| Compound | System | Theory | Remark | Result |
|---|---|---|---|---|
| the reaction AlI3* → AlI2* + I* on Al/Co-terminated CoAl(110) precovered with 3.3 CH2CHCH2 per nm² | 0.91 nm² cell | rev-vdW-DF2 | the barrier may be too high, as the path starts above the reactants' lowest state; the saddle has no imaginary mode on a rigid slab | d(Al–I) at the transition state for the bond being cleaved 3.71 Å; transition-state net Bader charge of the adsorbate 0.26 e; ΔZPE‡ (forward) 0.01 eV |
| AlHI* → AlH* + I* on Al/Cu-terminated η2-CuAl(001) (axes b < c < a) | - | rev-vdW-DF2 | - | d(Al–I) at the transition state for the bond being cleaved 3.19 Å; abs(ν_imag) at the TS, rigid slab 37 1/cm; transition-state net Bader charge of the adsorbate -0.72 e; ΔZPE‡ (forward) -0.01 eV |